Simulation summary

[optB86b-vdW] CoMn in P6̄m2, hexagonal: density of states within about 0.2 eV of the Fermi energy = 1.350 states/eV per atom, mean carrier speed at the Fermi energy = 3.085 10⁵ m/s
[r2SCAN] Ru₂Co₃Ni₃ in P4̄m2, tetragonal: density of states within about 0.2 eV of the Fermi energy = 0.709 states/eV per atom, spin polarization near the Fermi level = -17.94 %, maximum spin magnetic moment on a single atom = 1.900 μB
[rSCAN] MoRu₂Ni₂Al₄ in P3m1, trigonal, fixed MoRu₂Pt₂Al₄ cell: density of states within about 0.2 eV of the Fermi energy = 0.761 states/eV per atom
[LAK] ordered SbP₁.₅As₀.₅Al in Amm2, orthorhombic: density of states within about 0.2 eV of the Fermi energy = 0.331 states/eV per atom
[AM05] CaLaSn₂O₆ in R32, rhombohedral: density of states within about 0.2 eV of the Fermi energy = 0.117 states/eV per atom
[r2SCAN] WAs in P6₃mc, hexagonal: density of states within about 0.2 eV of the Fermi energy = 0.890 states/eV per atom
[LDA] Ba2FeNbO6 in P4/mmm: density of states within about 0.2 eV of the Fermi energy = 0.251 states/eV per atom, spin polarization near the Fermi level = -47.77 %, maximum spin magnetic moment on a single atom = 3.277 μB
[revPBE] TiRu in P6̄m2, hexagonal: density of states within about 0.2 eV of the Fermi energy = 0.971 states/eV per atom, mean carrier speed at the Fermi energy = 3.822 10⁵ m/s
[rVV10] NbN in Fm3̄m, cubic, pressure: 12 GPa: density of states within about 0.2 eV of the Fermi energy = 0.455 states/eV per atom, mean carrier speed at the Fermi energy = 8.433 10⁵ m/s
[PBEsol] ordered TiSi₀.₅Ge₀.₅ in P6̄m2, hexagonal, biaxially strained by +2% in the (112̄0) plane, cell otherwise fixed (remark: doubtful): density of states within about 0.2 eV of the Fermi energy = 0.528 states/eV per atom
[PBE] TaTiSi₂ in Cmmm, orthorhombic, biaxially strained by -3% in the (001) plane, cell otherwise fixed: density of states within about 0.2 eV of the Fermi energy = 0.524 states/eV per atom, strain energy Es = 30.45 meV per atom, mean biaxial stress (tension positive) = -10.80 GPa
[TPSS] RuPt in R3̄m, rhombohedral: density of states within about 0.2 eV of the Fermi energy = 1.415 states/eV per atom, mean carrier speed at the Fermi energy = 4.337 10⁵ m/s
[rev-vdW-DF2] Ge₂SbGaTe₅ in P3m1, trigonal, (0001) in-plane biaxial strain of -0.5%: density of states within about 0.2 eV of the Fermi energy = 0.303 states/eV per atom, strain energy Es = 0.431 meV per atom, mean biaxial stress (tension positive) = -0.359 GPa
[r2SCAN] TiNbCu₄ in Amm2, orthorhombic, (001) in-plane biaxial strain of -0.5%: density of states within about 0.2 eV of the Fermi energy = 0.527 states/eV per atom, strain energy Es = 0.535 meV per atom, mean biaxial stress (tension positive) = -1.061 GPa
[AM05] CoRhAl2 in P4/mmm: density of states within about 0.2 eV of the Fermi energy = 0.392 states/eV per atom, mean carrier speed at the Fermi energy = 3.330 10⁵ m/s, spin polarization near the Fermi level = 16.12 %, maximum spin magnetic moment on a single atom = 0.226 μB
[PBEsol] C15 KBi₂, (001) in-plane biaxial strain of +2.4% (remark: doubtful): density of states within about 0.2 eV of the Fermi energy = 0.595 states/eV per atom